Simulation summary

Within r2SCAN meta-GGA, CdBeO2 (I-42d) (at 600 K) is found to have a 50% thermal conductivity accumulation frequency at 100 nm grain size of 86 cm⁻¹ and a 90% thermal conductivity accumulation frequency at 100 nm grain size of 478 cm⁻¹.